Simulation summary

According to r2SCAN+rVV10, AuAlS2 (Pccm, orthorhombic) has an electron band mass of 0.34 m0.

According to DFT (PBEsol), CaGe4O9 (C2) (remark: without LO-TO splitting) has an ω_max(Γ) of 864 cm-1.